Relaxed structures from a DFT study of B on C's site next to N on C's site in SiC (F-43m); 3C polytype

They can include metastable forms, forms that only their symmetry keeps from distorting, and reference structures, such as a clean host or a free molecule. Many lattices were held, and may come from another functional. Learned potentials proposed many of the starting structures, and made any amorphous part.

A supercell with the defect (1 B, 106 C, 1 N and 108 Si atoms, charge +1, net moment 1 μB), relaxed in HSE06:
216
Lattice="0 13.0701 0 -13.0701 0 0 0 0 13.0701" pbc="T T T"
Si -10.893 2.176 0.002
Si -6.533 2.167 0.01
Si -2.176 2.174 0.004
Si -8.711 4.35 0
Si -4.341 4.352 0.013
Si -0.005 4.355 0.004
Si -10.908 6.534 0.011
Si -2.178 6.535 0.001
Si -8.722 8.712 0
Si -0.002 8.715 0.001
Si -10.893 10.892 0.001
Si -2.179 10.891 0.001
Si -8.713 13.068 0
Si -4.356 13.067 0.002
Si 0 13.068 0.002
C -11.981 1.087 1.091
C -7.624 1.081 1.098
C -3.267 1.086 1.092
C -9.804 3.267 1.091
C -5.443 3.265 1.094
C -1.09 3.265 1.094
C -11.988 5.444 1.097
C -7.625 5.444 1.087
C -3.259 5.446 1.099
C -9.805 7.622 1.088
C -5.447 7.623 1.087
C -1.089 7.626 1.09
C -11.979 9.802 1.089
C -7.624 9.799 1.085
C -3.269 9.802 1.088
C -9.802 11.978 1.089
C -5.447 11.977 1.09
C -1.089 11.979 1.09
Si -10.892 0 2.178
Si -2.178 -0.001 2.179
Si -8.713 2.178 2.18
Si -4.355 2.176 2.181
Si 0 2.177 2.18
Si -10.893 4.355 2.179
Si -6.534 4.355 2.178
Si -2.175 4.355 2.183
Si -8.713 6.533 2.175
Si -4.356 6.534 2.178
Si -0.002 6.535 2.181
Si -10.893 8.714 2.178
Si -6.534 8.712 2.174
Si -2.18 8.715 2.178
Si -8.715 10.891 2.177
Si -4.357 10.892 2.177
Si 0 10.892 2.178
Si -6.534 13.066 2.181
C -9.802 1.089 3.27
C -5.447 1.088 3.271
C -1.089 1.088 3.269
C -11.98 3.267 3.269
C -7.624 3.273 3.273
C -3.268 3.267 3.27
C -9.801 5.448 3.27
C -5.447 5.447 3.269
C -1.088 5.447 3.268
C -11.976 7.626 3.271
C -7.625 7.624 3.266
C -3.272 7.625 3.269
C -9.802 9.802 3.268
C -5.448 9.802 3.267
C -1.089 9.803 3.267
C -11.98 11.98 3.268
C -7.625 11.976 3.272
C -3.269 11.98 3.268
Si -8.713 8.715 4.347
Si -8.715 0.001 4.357
Si -4.356 0.001 4.356
Si 0 0 4.356
Si -10.894 2.177 4.356
Si -6.534 2.181 4.358
Si -2.178 2.177 4.357
Si -8.715 4.36 4.359
Si -4.355 4.357 4.356
Si -0.003 4.355 4.353
Si -10.891 6.533 4.356
Si -6.534 6.538 4.35
Si -2.175 6.537 4.351
Si -4.356 8.72 4.353
Si 0 8.716 4.354
Si -10.893 10.893 4.355
Si -6.531 10.894 4.354
Si -2.178 10.894 4.354
C -11.979 1.09 5.446
C -7.624 1.093 5.449
C -3.269 1.09 5.447
C -9.803 3.273 5.449
C -5.448 3.272 5.448
C -1.089 3.268 5.445
C -3.26 5.448 5.436
C -11.987 5.45 5.44
C -1.09 7.628 5.44
C -11.979 9.804 5.444
C -3.269 9.804 5.444
C -9.802 11.98 5.446
C -5.448 11.981 5.446
C -1.089 11.981 5.445
C -7.62 5.464 5.462
C -9.79 7.631 5.457
C -5.456 7.625 5.454
C -7.628 9.797 5.451
Si -10.893 0 6.534
Si -6.534 0.004 6.537
Si -2.179 0 6.533
Si -8.722 2.178 6.536
Si -4.357 2.18 6.536
Si -0.002 2.177 6.533
Si -10.907 4.359 6.521
Si -6.53 4.362 6.54
Si -2.178 4.357 6.532
Si -8.723 6.53 6.523
Si -4.333 6.54 6.521
Si -0.008 6.537 6.53
Si -10.9 8.715 6.533
Si -6.521 8.737 6.51
Si -2.173 8.719 6.53
Si -8.713 10.9 6.533
Si -4.356 10.895 6.529
Si 0 10.894 6.533
C -9.805 1.091 7.627
C -5.447 1.092 7.625
C -1.089 1.088 7.623
C -11.981 3.271 7.624
C -7.622 3.278 7.634
C -3.268 3.271 7.621
C -1.091 5.447 7.622
C -9.817 5.469 7.612
C -5.425 5.465 7.593
C -11.991 7.63 7.618
C -3.259 7.631 7.618
N -7.619 7.657 7.592
C -9.79 9.791 7.617
C -5.456 9.794 7.623
C -1.09 9.808 7.621
C -11.976 11.977 7.622
C -7.625 11.983 7.624
C -3.272 11.979 7.623
Si -8.713 0.004 8.716
Si -4.356 0.001 8.714
Si -10.909 2.166 8.714
Si -6.53 2.181 8.725
Si -2.179 2.177 8.713
Si -8.793 4.334 8.699
Si -4.354 4.358 8.717
Si -0.006 4.356 8.712
Si -10.918 6.541 8.707
Si -2.177 6.537 8.712
Si -6.481 6.561 8.688
Si -8.724 8.726 8.718
Si -4.332 8.728 8.708
Si -0.008 8.719 8.711
Si -10.892 10.892 8.715
Si -6.534 10.899 8.71
Si -2.175 10.898 8.711
Si -0.002 13.067 8.712
C -11.988 1.082 9.804
C -7.625 1.091 9.804
C -3.259 1.08 9.802
C -5.415 3.244 9.805
C -9.83 3.252 9.81
C -1.091 3.266 9.802
C -11.986 5.447 9.801
C -3.266 5.448 9.8
B -7.58 5.459 9.788
C -9.816 7.636 9.779
C -1.09 7.627 9.801
C -5.425 7.655 9.783
C -11.987 9.808 9.798
C -7.62 9.786 9.784
C -3.26 9.812 9.8
C -9.801 11.979 9.8
C -5.447 11.979 9.801
C -1.088 11.98 9.801
Si -10.892 -0.001 10.893
Si -6.534 0.001 10.893
Si -8.711 2.178 10.898
Si -4.341 2.165 10.896
Si -0.006 2.174 10.894
Si -6.493 4.324 10.925
Si -10.912 4.351 10.898
Si -2.179 4.354 10.894
Si -8.792 6.55 10.914
Si -4.354 6.532 10.89
Si -0.006 6.536 10.892
Si -10.907 8.727 10.89
Si -6.53 8.708 10.887
Si -2.177 8.716 10.891
Si -8.716 10.889 10.888
Si -4.355 10.892 10.891
Si -0.003 10.895 10.892
Si -2.176 13.065 10.893
C -9.803 1.087 11.981
C -5.443 1.084 11.984
C -1.09 1.084 11.983
C -7.619 3.248 12
C -11.99 3.263 11.985
C -3.261 3.263 11.986
C -9.83 5.439 11.996
C -5.415 5.443 12.004
C -1.091 5.446 11.982
C -11.981 7.624 11.977
C -7.621 7.614 11.97
C -3.268 7.627 11.977
C -9.803 9.799 11.975
C -5.448 9.8 11.977
C -1.089 9.803 11.98
C -11.98 11.979 11.981
C -7.624 11.975 11.975
C -3.268 11.978 11.981
Si -6.53 6.523 13.068
Si -4.357 8.712 13.068
Si -6.534 10.891 13.068
